tetragonal Mn3Co4Ge (I4/mmm, no. 139) by PBEsol -> min. optical phonon freq. at Γ (imag. as negative) 172.4 cm^-1
rhombohedral SnZrI6 (R-3, no. 148) by PET-OMAD-S (machine-learned potential) -> ΔEf -0.90 eV per atom
CsO3Cl (R3m) by RS-DDH -> computed bandgap energy 9.11 eV
hexagonal NbB4 (P6_3/mmc, no. 194) by HSE06 (remark: without LO-TO splitting) -> top zone-centre optical mode 950 cm^-1
trigonal SrInSnH (P3m1, no. 156) by PBEsol -> min. optical phonon freq. at Γ (imag. as negative) 95.63 cm^-1
orthorhombic LaSrPdAg (Amm2, no. 38) by PBEsol -> min. optical phonon freq. at Γ (imag. as negative) 75.11 cm^-1, EPC constant λ 0.387, electronic MFP λe (T = 300 K) 5.188 nm
monoclinic Cd2GeO4 (cadmium orthogermanate) (C2/m, no. 12) by MVS -> computed lowest direct bandgap 1.370 eV
CaGa2B2O7 (R32), at 2 GPa by MACE-MPA-0 (machine-learned potential) -> volume 13.9 Å³/atom